Computed values

## Sc4Pt3Cu (space group R-3m, #166)
r²SCAN results
Sc-3d N(EF) per eV per Sc atom: 0.51
Pt-5d N(EF) per eV per Pt atom: 0.24
Cu-3d N(EF) per eV per Cu atom: 0.077

## YRhSn2 (space group Cmcm, #63)
r²SCAN results
Y-4d N(EF) per eV per Y atom: 0.46
Rh-4d N(EF) per eV per Rh atom: 0.42
Sn-5s N(EF) per eV per Sn atom: 0.072
Sn-5p N(EF) per eV per Sn atom: 0.20

## NiPt2Ge3 (space group C2/m, #12)
r²SCAN results
Ni-3d N(EF) per eV per Ni atom: 0.44
Pt-5d N(EF) per eV per Pt atom: 0.26
Ge-4s N(EF) per eV per Ge atom: 0.061
Ge-4p N(EF) per eV per Ge atom: 0.34

## RhPdAgIn (space group F-43m, #216)
r²SCAN results
Rh-4d N(EF) per eV per Rh atom: 0.30
Pd-4d N(EF) per eV per Pd atom: 0.077
Ag-4d N(EF) per eV per Ag atom: 0.055
In-5s N(EF) per eV per In atom: 0.034
In-5p N(EF) per eV per In atom: 0.17

## CaPtZn2Si (space group Imm2)
r²SCAN results
Ca-3d N(EF) per eV per Ca atom: 0.47
Pt-5d N(EF) per eV per Pt atom: 0.33
Zn-3d N(EF) per eV per Zn atom: 0.014
Si-3p N(EF) per eV per Si atom: 0.53

## Ca8CdTl2 (space group C2/m, #12)
r²SCAN results
Ca-3d N(EF) per eV per Ca atom: 0.28
Cd-4d N(EF) per eV per Cd atom: 0.005
Tl-6s N(EF) per eV per Tl atom: 0.003
Tl-6p N(EF) per eV per Tl atom: 0.23

## LiPaNi4 (space group F-43m)
r²SCAN results
Pa-6d N(EF) per eV per Pa atom: 0.20
Pa-5f N(EF) per eV per Pa atom: 0.18
Ni-3d N(EF) per eV per Ni atom: 0.25

## NiPdAs6 (space group C2/m, #12)
r²SCAN results
Ni-3d N(EF) per eV per Ni atom: 0.94
Pd-4d N(EF) per eV per Pd atom: 0.48
As-4s N(EF) per eV per As atom: 0.093
As-4p N(EF) per eV per As atom: 0.37

## Ni5ZnAl4 (space group P4/mmm, #123)
r²SCAN results
Ni-3d N(EF) per eV per Ni atom: 0.51
Zn-3d N(EF) per eV per Zn atom: 0.010
Al-3p N(EF) per eV per Al atom: 0.24

## Ca4Au5Zn3 (space group Pm, #6)
r²SCAN results
Ca-3d N(EF) per eV per Ca atom: 0.46
Au-5d N(EF) per eV per Au atom: 0.052
Zn-3d N(EF) per eV per Zn atom: 0.005

## La2Bi2OS4F (space group P-4m2, #115)
r²SCAN results
F-2p N(EF) per eV per F atom: 0.002

## PbCl3 (space group Pmmn, #59)
r2SCAN+rVV10 results
Pb-6s N(EF) per eV per Pb atom: 0.002
Pb-6p N(EF) per eV per Pb atom: 0.004
Cl-3p N(EF) per eV per Cl atom: 0.14